Computed values

formula, symmetry, system, method, remark, work function [eV]
Sc-Ir-Pt compound Sc5IrPt4, "P4/mmm, tetragonal", "(110) surface plane, 9.3 Å thick film", DFT-HSE06, -, 3.79
Ba-Sr-Cu compound BaSr2Cu, "R-3m, rhombohedral", "(11-20) surface plane, 4.3 Å thick film", MS1, -, 2.43
TaNbMoP3, Cm, "(010) surface, 6.5 Å film", DFT-r2SCAN, -, 4.26
Zr-Ir-Ni-Al compound ZrIrNiAl, "F-43m, cubic", "(110) surface plane, 4.4 Å thick film", DFT (LDA), -, 3.62
Ru-Co-Ni compound RuCoNi2, "P-6m2, hexagonal", "(11-20) surface plane, 6.4 Å thick film", BEEF-vdW, -, 4.71
PtZn3, Pmmn, "(100) surface, 6.5 Å film", OFR2, doubtful, 4.62
molybdenum ruthenium germanide (MoRuGe), "P-6m2, hexagonal", "(11-20) surface plane, 6.3 Å thick film", DFT-r2SCAN, -, 4.63
C14 Laves phase GdOs2(10-10) surface, -, 4.6 Å thick film, DFT-PBEsol, -, 3.05
Pd-Pb compound PdPb2, "I4/mcm, tetragonal", "(100) surface plane, 6.9 Å thick film", rev-vdW-DF2, doubtful, 3.67
Yb-Cd-Sn compound YbCdSn, "P-62m, hexagonal", "(10-10) surface plane, 12.9 Å thick film", DFT-HSE06, -, 3.52
Sc4RhGa3, -, "(110) film, about 9 Å thick", DFT-HSE06, -, 3.88
Mg-Y-Al compound MgYAl, "P6_3/mmc, hexagonal", "(10-10) surface plane, 4.4 Å thick film", SOGGA, -, 3.07
Hf-Ag compound HfAg, -, "thin film exposing the (001) face, about 13 Å thick, with zirconium in place of the outermost hafnium", DFT-HSE06, -, 4.23
Ba-Ca-Mg compound Ba5CaMg4, "P4/mmm, tetragonal", "(101) surface plane, 4.2 Å thick film", BEEF-vdW, -, 2.74
Fe-Ni compound FeNi2, "I4/mmm, tetragonal", "(110) surface plane, 8.7 Å thick film", r2SCAN+rVV10, -, 4.78
tungsten molybdenum oxide (WMo2O6), "P4_2/mnm, tetragonal", "(001) surface plane, 4.0 Å thick film", DFT-PBEsol, -, 3.37
La2ZnSi, P21/m, "(010) surface, 4.1 Å film", r2SCAN+SOC, -, 2.37
Fe-Co-Ni compound Fe2CoNi, "R3m, rhombohedral", "(11-20) surface plane, 7.4 Å thick film", DFT (LDA), "doubtful: the cells may differ in a second way, such as a distortion that only some of them made, so their differences needn't come from the stated change", 3.96
Zr-Ti-Sn compound ZrTiSn, -, "thin film exposing the (001) face, slab thickness of about 8 Å, indexed in the ordered cell, Sn atoms nearest the surface replaced with Ga", MS-B86bl, -, 3.19
ruthenium cobalt nickel silicide (Ru2Co2NiSi10), -, "thin film exposing the (110) face, slab thickness of about 9 Å, indexed in the ordered cell, Co atoms nearest the surface replaced with Ir", DFT-PBEsol, -, 4.91
Ta-Ru-Pt compound Ta2RuPt, "I4/mmm, tetragonal", "(100) surface plane, 4.0 Å thick film", DFT-HSE06, -, 4.16
SiTeV, "P4/nmm, tetragonal", "two-dimensional crystal, thickness 1 layer", WC, -, 4.51
copper molybdenum bromide (Cu2MoBr6), "R-3, rhombohedral", "two-dimensional crystal, thickness 1 layer", rVV10, -, 5.80
YIr2O6, P-31m, "(11-20) surface, 7.8 Å film", DFT-r2SCAN, not the ground state, 5.40